{"formula": "Nb2Cr2CN", "sg": "P4mm, #99", "xc": "MACE-MPA-0 (machine-learned potential)", "volume [Å³ per atom]": 11.5}
{"formula": "AlN", "sg": "F-43m", "case": "(110) surface, 15.6 Å film", "xc": "DFT (PBE)", "conduction band minimum below the vacuum level [eV]": 2.93, "expt.": "AlN (P63mc): electron affinity 1.9 eV"}
{"formula": "Co3Ru", "sg": "Pm-3m", "xc": "WC", "magnetic moment per atom [μB per atom]": 0.83}
{"formula": "rutile hafnium oxide", "case": "(100) surface plane, 4.9 Å film", "xc": "DFT (PBE)", "surface energy [J/m²]": 1.15}